Computed values

GeS$_{2}$ (space group Ibam)
functional: DD-r2SCANH
theoretical band gap: 3.78 eV
measured: GeS2 (phase not stated): band gap 3.4 eV

NaGeP (space group P3m1)
functional: PET-OMat-S+D3(BJ) (machine-learned potential)
shear modulus (Hill average): 25.90 GPa
Young's modulus (Hill average): 64.26 GPa
elastic constant C11: 103.8 GPa
elastic constant C12: 20.69 GPa
elastic constant C13: 19.29 GPa
elastic constant C33: 58.55 GPa

ScSI (space group R$\bar{3}$m)
functional: LDA (VWN)
hole mass (harmonic mean over directions): 0.718 m_e

H$_{2}$AlBr$_{5}$ (space group P1)
functional: rev-vdW-DF2
remark: doubtful
hole mass (harmonic mean over directions): 3.888 m_e

LaTaGe (space group P4/nmm)
functional: PET-OMat-S (machine-learned potential)
bulk modulus: 52 GPa

Nb$_{4}$PdIn intermetallic (space group P2/m)
functional: HSE06
theoretical band gap: 0.00 eV

Cd$_{5}$S$_{2}$Se$_{2}$Te (space group I$\bar{4}$m2)
functional: Stillinger-Weber (force field)
elastic constant C44: 35.45 GPa
Poisson's ratio (Hill average): 0.259
longitudinal speed of sound in a polycrystal: 4.138 km/s
transverse speed of sound in a polycrystal: 2.359 km/s
elastic Debye temperature: 258.1 K

Cu2ZrCl6 (space group R-3)
functional: rVV10
shear modulus (Hill average): 8.34 GPa
Young's modulus (Hill average): 22.11 GPa
elastic constant C11: 41.38 GPa
elastic constant C12: 21.33 GPa
elastic constant C13: 8.82 GPa